TlGeVTe3 (P21/m, no. 11); r²SCAN+rVV10; field gradient Vzz (V) 2.61 ×10²¹ V/m²; field gradient's asymmetry (V) 0.47; quadrupole coupling size (V) 3.28 MHz; highest NQR line (V) 0.686 MHz
Cs3Mo2O7Br (P63/mmc); r²SCAN; field gradient Vzz (Mo) -0.36 ×10²¹ V/m²; field gradient's asymmetry (Mo) 0.00; quadrupole coupling size (Mo) 0.192 MHz; highest NQR line (Mo) 0.058 MHz; field gradient Vzz (Br) -1.35 ×10²¹ V/m²; field gradient's asymmetry (Br) 0.00